First-principles data

compound  space group  theory  width of hyperbolic range [eV]  mean interband ε2 from 800 to 2500 nm
La<sub>2</sub>Ag<sub>4</sub>Al<sub>5</sub>  Fmmm  r2SCAN  0.00  37
Sc<sub>4</sub>Pd<sub>2</sub>PtAu  R-3m  r2SCAN  0.00  18
La2PtZn4Ga3  P-4m2  r2SCAN  0.00  39
Ca2Ni4SnSi  P-3m1  r2SCAN  0.54  9.1
Ca<sub>2</sub>Mg<sub>3</sub>  P4/mmm  r2SCAN  0.00  23
LaMg<sub>3</sub>Ni  P2<sub>1</sub>/m  r2SCAN  0.00  52
YAu<sub>2</sub>ZnGa<sub>2</sub>  P-3m1  r2SCAN  0.00  34
La<sub>2</sub>CuAu<sub>3</sub>Zn<sub>4</sub>  P-4m2  r2SCAN  0.00  45
FePd<sub>2</sub>  I4/mmm  r2SCAN  0.00  28
Y<sub>3</sub>Zn<sub>2</sub>  P4/mbm  r2SCAN  0.00  45
Co<sub>2</sub>PdTe<sub>6</sub>  P-31m  r2SCAN+rVV10  0.00  29
Ca<sub>2</sub>AlGe  Amm2  r2SCAN  0.41  8.3
Ta5Nb  Cmmm  r2SCAN  0.00  13
CaCoRuAs<sub>2</sub>  I-4m2  r2SCAN  0.00  24
Na<sub>2</sub>Au<sub>2</sub>Zn  Immm  r2SCAN  0.65  18
YbNi5  P6/mmm  r2SCAN  0.00  43